Calculated properties

At the r2SCAN level, a Fe_P center in wurtzite-derived Mg2PN3 (on 1 of 6 sublattice sites) (remark: doubtful) shows a substitutional energy of 4.60 eV.
According to PBEsol, Al2Se3(110) in Imm2 (10.9 Å thick layer) has an electron affinity χ of 4.30 eV.
According to HISS, a neutral Te vacancy in Hg4SSeTe2 in I-42m (32-atom cell) has a computed widest band gap in the vicinity of the Fermi level of 0.660 eV and a computed energy of the lowest unoccupied state relative to the highest occupied state of 0.660 eV.
According to HSE06, the (010) surface of AgAu3Sn in C2/c (14.8 Å film) has a vacuum work function of 4.75 eV.